## CsBaBr3 (No. 161)
r2SCAN+U ΔSCF, scaled to measurement results
absorption energy E_abs of the lowest Eu²⁺ 4f→5d transition: 3.01 eV
Eu²⁺ 5d–4f emission energy: 2.72 eV

## ordered Na0.5Li0.5H (No. 166)
r2SCAN+U ΔSCF, scaled to measurement results
absorption energy E_abs of the lowest Eu²⁺ 4f→5d transition: 1.90 eV
Eu²⁺ 5d–4f emission energy: 1.52 eV

## witherite (barium carbonate) (No. 62)
r2SCAN+U ΔSCF, scaled to measurement results
absorption energy E_abs of the lowest Eu²⁺ 4f→5d transition: 2.91 eV
Eu²⁺ 5d–4f emission energy: 2.29 eV

## ordered Na0.5Li0.5AlO2 (No. 166)
r2SCAN+U ΔSCF, scaled to measurement results
absorption energy E_abs of the lowest Eu²⁺ 4f→5d transition: 2.46 eV
Eu²⁺ 5d–4f emission energy: 2.23 eV